Q: What does transition-state theory on r2SCAN+rVV10 give for the reaction Si2Cl6(g) → Si2Cl5* + Cl* (dissociative adsorption; the two halves go to the two atoms of one dimer) at whichever two nearby dimer atoms give the lowest path (bare Si and bare Si) on clean (001) surface of silicon with 2×1 periodicity (2.36 nm² cell) (remark: this method missed its lab check on barriers; a lower path may exist)?
A: The log₁₀ of the rate of crossing the barrier from the gas, per free site, in s⁻¹, at p = 1 Torr and T = 400 °C is 1.4, the log₁₀ of the rate of crossing the barrier from the gas, per free site, in s⁻¹, at p = 1 Torr and T = 600 °C is 1.2, the log₁₀ of the rate of crossing the barrier from the gas, per free site, in s⁻¹, at p = 1 Torr and T = 800 °C is 1.1, the log₁₀ of the rate of crossing the barrier from the gas, per free site, in s⁻¹, at p = 1 Torr and T = 1000 °C is 1.1, the common logarithm of the rate constant in s⁻¹ for the adsorbed reactant to cross the barrier at 400 °C is 9.6 and the common logarithm of the rate constant in s⁻¹ for the adsorbed reactant to cross the barrier at 600 °C is 10.2.

Q: What does transition-state theory on r2SCAN+rVV10 give for the reaction H(g) + Cl* → HCl(g) (abstraction by a radical) at a surface Si atom on Cl-covered Si0.5Ge0.5(001) 2×1 surface, epitaxially strained by −2.0% to match Si (2.36 nm² cell) (remark: this method missed its lab check on barriers; one random arrangement of the alloy)?
A: The log₁₀ of the rate of crossing the barrier from the gas, per free site, in s⁻¹, at p = 1 Torr and T = 400 °C is 4.5, the log₁₀ of the rate of crossing the barrier from the gas, per free site, in s⁻¹, at p = 1 Torr and T = 600 °C is 4.9, the log₁₀ of the rate of crossing the barrier from the gas, per free site, in s⁻¹, at p = 1 Torr and T = 800 °C is 5.1 and the log₁₀ of the rate of crossing the barrier from the gas, per free site, in s⁻¹, at p = 1 Torr and T = 1000 °C is 5.3.

Q: What does transition-state theory on HSE06-D3(BJ)//r2SCAN+rVV10 with a ωB97M-V cluster correction give for the etch step (*O)2SiF2 + HF(g) → (*O)SiF3 + *OH (HF breaking the Si-O back bond, with a neighbouring group of the surface as the proton's relay; once the site has reacted with 1 HF) on amorphous SiO2 with a free OH density of 1.4 nm⁻² (at the Si that starts bonded to F at 1.58, F at 1.58, O at 1.59 and O at 1.60 Å, whose 1.60 Å bond breaks, 1.45 nm² cell) (remark: r2SCAN+rVV10 missed its lab check on barriers; one patch of a glass that a learned potential made; one site of one small amorphous model; other bonds change too; the surface is metastable, as it has a lower form)?
A: The base-10 logarithm of the reaction rate in s⁻¹ per unoccupied site, starting from the gaseous reactant at 1 Torr and 25 °C is -14.2, the base-10 logarithm of the reaction rate in s⁻¹ per unoccupied site, starting from the gaseous reactant at 1 Torr and 250 °C is -6.7, the base-10 logarithm of the reaction rate in s⁻¹ per unoccupied site, starting from the gaseous reactant at 1 Torr and 600 °C is -2.7, the log10 of the rate constant in s⁻¹ for passage from the adsorbed state through the TS at 25 °C is -10.5, the log10 of the rate constant in s⁻¹ for passage from the adsorbed state through the TS at 250 °C is -0.6 and the log10 of the rate constant in s⁻¹ for passage from the adsorbed state through the TS at 600 °C is 4.7.